Simulation summary

* individual Cl atom on the (100) surface of Ni: transition-state theory on RPBE (remark: the same calculation in r2SCAN+rVV10 missed its lab check on barriers; only a scale, as the barrier is under 3 kT) per-path rate constant for hopping in the lowest-barrier direction at 250 °C 9.3e+10 s⁻¹, per-path rate constant for hopping in the lowest-barrier direction at 400 °C 1.7e+11 s⁻¹
* MgZnO2, Pmc2₁ phase, with 6.25% of Zn replaced by Ta (1.3 × 10^21 cm^-3), ordered alloy, periodic array of neutral dopants, at the undoped r2SCAN lattice, second-lowest competing form, site symmetry m: r²SCAN (remark: not checked against measurements) energy relative to the preferred form with site symmetry m 0.22 eV, average Ta nearest-neighbor distance 1.940 angstrom, shortest bond length around Ta 1.872 angstrom, largest distance from Ta to a nearest neighbor 2.003 angstrom, off-site displacement of the tantalum atom 0.13 angstrom
* gallium nitride in P63mc, Cu substituting for Ga at an a-type threading edge dislocation (TED), Burgers vector 1/3⟨11-20⟩, line along [0001], glide plane (1-100), core structure: 8 ring, one defect per 10.4 Å of line: HSE06 on r2SCAN geometries (remark: the same calculation in r2SCAN missed its lab check in Si; the clean core has a lower form, which was corrected for) defect–dislocation interaction energy, attraction counted as positive, Fermi energy 0.65 eV above the valence band edge 1.79 eV, defect–dislocation interaction energy, attraction counted as positive, Fermi energy 2.84 eV above the valence band edge 1.80 eV
* α-cristobalite SiO2(101) at a hydroxyl coverage of 4.9 nm⁻² (one OH per silanol Si), reaction O-Zr(NEtMe)(OH)2* + H2O → O-Zr(OH)3* + HNEtMe (co-reactant's ligand exchange; following O-H* + Zr(NEtMe)4 → O-Zr(NEtMe)3* + HNEtMe and then O-Zr(NEtMe)3* + H2O → O-Zr(NEtMe)2(OH)* + HNEtMe and then O-Zr(NEtMe)2(OH)* + H2O → O-Zr(NEtMe)(OH)2* + HNEtMe; the grafted Zr is bonded to one O and one OH of the surface), simulation box cross-sectional area: 1.63 nm2: HSE06-D3(BJ)//r2SCAN+rVV10 calculated initial band gap E_g of the thin slab with its surface states 5.03 eV, top of the slab's occupied states referenced to vacuum before the step -6.07 eV, position of the initial slab's lowest empty electronic state relative to E_vac -1.04 eV, calculated band gap E_g of the thin slab with surface states at the transition-state geometry 4.94 eV, calculated E_gap (thin slab, incl. surface states, after reaction, any gas product removed) 7.46 eV, vacuum-referenced highest occupied level of the reacted slab once any volatile product has desorbed -8.61 eV